Computed values

Task: estimate the r2SCAN-D4/SMD//B3LYP-D4 result for Si-C bond breaking by aqueous F⁻ etchant on SiC or SiCO (both represented by the Si(CH2SiH3)2F-CH2SiH3 cluster) (3 further explicit waters, etchant at 1 mol/L, associative path) (remark: this method missed its lab check; the change with temperature is unreliable).
Answer: log10 k (Eyring, per bond, k in s⁻¹, 80 °C, 1 M etchant) -11.0